First-principles data

HSE06 (partly with r²SCAN force constants) + T-matrix and Boltzmann transport predicts that Ge on C's site in 4H-SiC (P63mc) (4H polytype, hexagonal (h) C site, neutral, 1e20 defects/cm³, averaged over directions) (remark: the same calculation in r2SCAN missed its lab check) has a lattice thermal conductivity at 300 K with a boundary scattering length of 20 nm of 25.1 W/mK, a lattice thermal conductivity at 300 K with a boundary scattering length of 100 nm of 52.7 W/mK and a lattice thermal conductivity at 300 K with a boundary scattering length of 1000 nm of 90.9 W/mK.
r²SCAN + T-matrix and Boltzmann transport predicts that substitutional selenium on the oxygen site ($\mathrm{Se_{O}}$) in α-aluminum(III) oxide (defect conc. 1E20/cm³, charge 0) (remark: this method missed its lab check) has a lattice thermal conductivity perpendicular to the c axis at 300 K of 27.7 W/mK and a lattice thermal conductivity along the c axis at 300 K of 28.5 W/mK.
PBEsol (partly with r²SCAN force constants) + T-matrix and Boltzmann transport predicts that substitutional gallium on the indium site ($\mathrm{Ga_{In}}$) in zinc-blende indium monoarsenide (F$\bar{4}$3m) (uncharged) (remark: the same calculation in r2SCAN missed its lab check; the host's gap nearly or wholly closes in this functional) has a lattice thermal conductivity (LTC) with 1 × 10^17 defects/cm^3 at T = 300 K of 20.8 W/mK, a lattice thermal conductivity at 300 K for a defect concentration of 1 × 10¹⁸ cm⁻³ of 20.7 W/mK, a 300 K lattice thermal conductivity at a defect density of 1E19 cm-3 of 20.2 W/mK, a κ$_L$ at 300 K with 1 × 10²⁰ defects/cm³ of 17.1 W/mK and a lattice thermal conductivity at 300 K for a defect concentration of 1 × 10²¹ cm⁻³ of 10.1 W/mK.
r²SCAN + T-matrix and Boltzmann transport predicts that a vacant Sb lattice site in zinc-blende aluminium antimonide (+3 charge state, excluding phonon scattering by free carriers) (remark: this method missed its lab check on dopants that give free carriers; the defect's scattering is probably a little low; rough, as it's largely extrapolated to long waves; a lower structure may have been missed; this charge state may not be the stable one) has a lattice thermal conductivity at 300 K for a defect concentration of 1 × 10²¹ cm⁻³ of 3.84 W/mK.
HSE06 (partly with r²SCAN force constants) + T-matrix and Boltzmann transport gives substitutional selenium on the nitrogen site ($\mathrm{Se_{N}}$) in wurtzite aluminium nitride (q = -1, defect density 1×10²⁰ cm⁻³, without phonon-carrier scattering, orientational average) (remark: the same calculation in r2SCAN missed its lab check on dopants that give free carriers; the defect's scattering is probably a little low) a lattice thermal conductivity at 300 K with a boundary scattering length of 20 nm of 24.2 W/mK, a lattice thermal conductivity at 300 K with a boundary scattering length of 100 nm of 43.6 W/mK and a lattice thermal conductivity at 300 K with a boundary scattering length of 1000 nm of 67.2 W/mK.
r²SCAN + T-matrix and Boltzmann transport predicts that substitutional germanium on the indium site ($\mathrm{Ge_{In}}$) in ZB indium monophosphide (1E20 defects/cc, defect charge +1, free-carrier scattering off) (remark: this method missed its lab check on dopants that give free carriers) has a LTC at 300 K with the defect modelled solely by its mass difference ΔM of 47.2 W/mK.
r²SCAN + T-matrix and Boltzmann transport gives Fe on Ga's site in beta-Ga2O3 (C2/m) (octahedral Ga site, charge +2, 3 unpaired electrons, no free-carrier scattering, 1e20 defects/cm³, axes b < c < a) (remark: this method missed its lab check on dopants that give free carriers; the defect's scattering is probably a little low; leaves out scattering by the defect's spin or reorientation; the change in the bonds probably reaches beyond the atoms calculated) a lattice thermal conductivity along the a axis at 300 K of 12.8 W/mK, a b-axis lattice thermal conductivity κ$_{lat}$ at 300 K of 20.0 W/mK and a lattice thermal conductivity κ$_L$ along c* at 300 K of 16.4 W/mK.
PBEsol (partly with r²SCAN force constants) + T-matrix and Boltzmann transport gives substitutional germanium on the phosphorus site ($\mathrm{Ge_{P}}$) in zinc-blende aluminum monophosphide (1E20 defects/cc, defect charge -1, free-carrier scattering off) (remark: the same calculation in r2SCAN missed its lab check on dopants that give free carriers; the defect's scattering is probably a little low) a lattice thermal conductivity κ$_L$ at 300 K including only the force-constant perturbation of the defect of 70.5 W/mK.
PBEsol (partly with r²SCAN force constants) + T-matrix and Boltzmann transport gives substitutional chromium on the boron site ($\mathrm{Cr_{B}}$) in zinc-blende boron monophosphide (neutral charge state, spin moment 3 μ$_B$, defect density 1×10²⁰ cm⁻³) (remark: the same calculation in r2SCAN missed its lab check; leaves out scattering by the defect's spin or reorientation; rough, as its electronic state depends on the k-points; sensitive to a small gap between the defect's levels) a LTC at 300 K with the defect modelled solely by its mass difference ΔM of 219 W/mK and a lattice thermal conductivity κ$_L$ at 300 K including only the force-constant perturbation of the defect of 96.3 W/mK.
PBEsol (partly with r²SCAN force constants) + T-matrix and Boltzmann transport gives substitutional germanium on the gallium site ($\mathrm{Ge_{Ga}}$) in ZnInGaO$_4$ (IGZO) (R3m) (orientationally averaged, ordered configuration, 1×10²⁰ cm⁻³ defects in the +1 charge state, without scattering by free carriers) (remark: the same calculation in r2SCAN missed its lab check on dopants that give free carriers; the defect's scattering is probably a little low; the real, disordered material conducts heat much less well) a lattice thermal conductivity κ$_L$ at 300 K including only the force-constant perturbation of the defect of 22.8 W/mK.
HSE06 (partly with r²SCAN force constants) + T-matrix and Boltzmann transport predicts that a vacant In lattice site in wurtzite indium mononitride (P6$_3$mc) (charge state -3, free-carrier scattering neglected, directionally averaged) (remark: the same calculation in r2SCAN missed its lab check on dopants that give free carriers; the defect's scattering is probably a little low; a lower structure may have been missed; this charge state may not be the stable one) has a lattice thermal conductivity (LTC) with 1 × 10^17 defects/cm^3 at T = 300 K of 131 W/mK, a lattice thermal conductivity at 300 K for a defect concentration of 1 × 10¹⁸ cm⁻³ of 125 W/mK, a 300 K lattice thermal conductivity at a defect density of 1E19 cm-3 of 91.0 W/mK and a κ$_L$ at 300 K with 1 × 10²⁰ defects/cm³ of 36.6 W/mK.
HSE06 (partly with r²SCAN force constants) + T-matrix and Boltzmann transport gives substitutional phosphorus on the magnesium site ($\mathrm{P_{Mg}}$) in rock-salt magnesium monoxide (+1 charge state, excluding phonon scattering by free carriers) (remark: the same calculation in r2SCAN missed its lab check on dopants that give free carriers; the defect's scattering is probably a little low) a lattice thermal conductivity (LTC) with 1 × 10^17 defects/cm^3 at T = 300 K of 54.8 W/mK, a lattice thermal conductivity at 300 K for a defect concentration of 1 × 10¹⁸ cm⁻³ of 54.6 W/mK, a 300 K lattice thermal conductivity at a defect density of 1E19 cm-3 of 52.5 W/mK, a κ$_L$ at 300 K with 1 × 10²⁰ defects/cm³ of 40.3 W/mK and a lattice thermal conductivity at 300 K for a defect concentration of 1 × 10²¹ cm⁻³ of 20.7 W/mK.